* fcc rhodium(111) electrodes sandwiching roughly 10 Å of melt-quenched Ti2ON, lowest-E of 3 small samples, bottom → top, close-packed rows ∥, leads aligned: PBEsol + Landauer transport (remark: the same calculation in r2SCAN missed its lab check on sharp joins of pure metals; a learned potential made the glass; its magnetic state is unsure) specific resistance (resistance × area) 4.77 fΩ m², average reflection probability R 91.3 %, Landauer conductance per unit area 0.1913 ×10¹⁵ S/m²
* Σ97 (5 5 12)[1-10] symmetric tilt grain boundary in bcc Ta: PBEsol + Landauer transport (remark: the same calculation in r2SCAN missed its lab check; may depend on the cell's size) specific resistance (resistance × area) 0.614 fΩ m², average reflection probability R 52.2 %, Landauer conductance per unit area 0.8503 ×10¹⁵ S/m²